Simulation summary

Q: What does hybrid DFT (HSE06) give for MoHf₃Se₆ (R3̄, #148)?
A: The net magnetization is 0.18 Bohr magnetons per atom.

Task: estimate the DFT-PBEsol result for RhCoAs₂ (Pmc2₁, #26).
Answer: ΔH_f -0.42 eV per atom

Task: estimate the DFT-PBEsol result for Fe2RuAl3 (P4/mmm) (remark: doubtful: it relaxed to a cell whose proportions differ from the given one's by over 8%).
Answer: net magnetization 0.26 Bohr magnetons per atom

Q: What does DFT (r2SCAN) give for Hg2Cd3Se4Te (Imm2) (on the lattice of Hg2Zn3Se4Te)?
A: The avg. NN distance r_NN is 2.567 Å and the average of the 4 shortest interatomic distances from the Cd site is 2.570 Å.

Task: estimate the DFT-PBEsol result for GaW (I4₁/amd, #141).
Answer: ΔH_f 0.44 eV per atom

Task: estimate the PBEsol+DMFT result for ReTiSe₄ (P2/m, #10).
Answer: theoretical band gap E_g 0.00 eV

Task: estimate the DFT (r2SCAN) result for VTaN₂ (P3̄m1, #164).
Answer: volume per atom 9.8 Å³ per atom

Q: What does evGW@r²SCAN give for C₁₂H₁₄Cl₂N₂O₈ (P1̄, #2) (at 4.5 GPa)?
A: The theoretical minimum direct band gap is 6.824 eV.